Calculated properties

rhombohedral Ga3Pu2Zn (space group R-3m) by LDA (remark: doubtful: it includes the strain energy of another functional's geometry) => energy of mixing from PuZn2 and PuGa2 in the Fd-3m structure -30.50 meV/atom